{"formula": "BaY2Hf4Se12", "sg": "C2/m", "case": "no spin", "xc": "r²SCAN+rVV10", "density [g/cm³]": 6.01, "cohesive energy of the solid [eV/atom]": 5.48}
{"formula": "Hf5Mg2O12", "sg": "P1, No. 1", "xc": "r2SCAN", "density [g/cm³]": 8.72, "E_compound − E_competing phases [meV/atom]": 36, "cohesive energy of the solid [eV/atom]": 7.24}